Calculations on Ru-site Mn in Ba3SrRu2O9 (No. 164) (substituted fraction x = 1/6) with HSE06 (remark: doubtful) yield a net spin magnetization integrated over the cell of 0.999 Bohr magnetons and a largest local spin magnetic moment μ_spin of 2.890 Bohr magnetons.